DFT results

formula	space group	theory	result
Ag2MgSiS4	I-42m	DFT (r2SCAN)	elastic constant (C11) 80.0 GPa; elastic constant (C12) 56.8 GPa; elastic constant (C13) 54.7 GPa; elastic constant (C33) 82.8 GPa; elastic constant (C44) 21.5 GPa; elastic constant (C66) 24.9 GPa
PtAuZn2	P4/mmm	DFT (r2SCAN)	elastic constant (C11) 198 GPa; elastic constant (C12) 142 GPa; elastic constant (C13) 146 GPa; elastic constant (C33) 171 GPa; elastic constant (C44) 49.8 GPa; elastic constant (C66) 44.3 GPa
Zn3BeS4	R3m	DFT (r2SCAN)	electron mass (in the ab plane) 0.24 m_e; electron mass (along c) 0.24 m_e
CaRhAl5	P4/mmm	DFT (r2SCAN)	colour CIELAB (L*) 83; colour CIELAB (a*) -2; colour CIELAB (b*) 8; colour CIELAB (C*) 8
Y6Ge3SeS2	C2/m	DFT (r2SCAN)	volume 24.1 Å³/atom
Mg14NiAlO16	P4/mmm	r2SCAN+U	magnetic moment 0.00 μB/atom
CdZnO2	Cm	DFT (r2SCAN)	electron effective mass 0.12 m_e
Sc3Hf2NbN6	C2/m	DFT (r2SCAN)	quadrupole coupling size (Nb) 6.45 MHz; highest NQR line (Nb) 1.04 MHz
Li2CeMnS4	Imma	r2SCAN shifted to the HSE06 gap	refractive index at 589 nm (along a) 2.80; refractive index at 589 nm (along b) 2.48; refractive index at 589 nm (along c) 3.20
La4SnBiTe2	P2/m	r2SCAN+rVV10	resistivity times mean free path along worst axis 34.9 ×10⁻¹⁶ Ω m²
CePtH5	Imm2	DFT (r2SCAN)	electron density of states mass 1.7 m_e; effective density of conduction states at 300 K 5.5e+19 per cm³; distance to the next conduction band of its spin 0.16 eV; hole mass 0.81 m_e; hole density of states mass 1.6 m_e; effective density of valence states at 300 K 5e+19 per cm³
Ti3InO	Pm-3m	DFT (r2SCAN)	colour CIELAB (L*) 79; colour CIELAB (a*) -1; colour CIELAB (b*) -2; colour CIELAB (C*) 2
Y3PtAg2	P-3m1	DFT (r2SCAN)	mean interband ε2 from 800 to 2500 nm 35
ScAgZnIn	F-43m	DFT (r2SCAN)	states at the Fermi level 0.31 per eV per atom
Al12Si	Im-3	DFT (r2SCAN)	colour CIELAB (L*) 97; colour CIELAB (a*) 0.00; colour CIELAB (b*) 0.00; colour CIELAB (C*) 0.00
Hf2CrB2	P4/mbm	DFT (r2SCAN)	mean Bader basin volume (Hf) 12.6 Å³; mean Bader basin volume (Cr) 13.7 Å³; mean Bader basin volume (B) 12.5 Å³
Rb2PdI2Br4	I4/mmm	r2SCAN+rVV10	formation energy -1.06 eV/atom
Ra2Cu2PuS5	C2/m	r2SCAN+rVV10	sizes of spin moments (with spin-orbit coupling, Pu) 3.95 μB; net spin moment (with spin-orbit coupling) 3.87 μB per formula unit
BiS2	C2/m	r2SCAN+rVV10	mean Bader charge (Bi) 1.35 e; mean Bader charge (S) -0.67 e
Cu6Au8Ga	R-3	DFT (r2SCAN)	interband ε2 (0.5 eV) 153; interband ε2 (0.75 eV) 58; interband ε2 (1 eV) 30; interband ε2 (1.25 eV) 15; interband ε2 (1.5 eV) 8.6; interband ε2 (2 eV) 7.0
CaCu	R-3m	r2SCAN+rVV10	mean Bader basin volume (Ca) 25.4 Å³; mean Bader basin volume (Cu) 26.9 Å³
K2TlNpCl6	P21/c	r2SCAN+U	electrons per atom (filled shells, K 3p) 6.0; band centre from the valence band top (filled shells, K 3p) -13.47 eV; electrons per atom (filled shells, Tl 6s) 1.9; band centre from the valence band top (filled shells, Tl 6s) -4.34 eV; electrons per atom (filled shells, Tl 6p) 0.7; electrons per atom (filled shells, Np 6d) 1.7
VRuIr	Cmcm	DFT (r2SCAN)	mean interband ε2 from 800 to 2500 nm 63
Ni12Pt2Si7	P-6	DFT (r2SCAN)	states at the Fermi level per eV per atom of its element (Ni 3d) 0.38; states at the Fermi level per eV per atom of its element (Pt 5d) 0.40; states at the Fermi level per eV per atom of its element (Si 3p) 0.23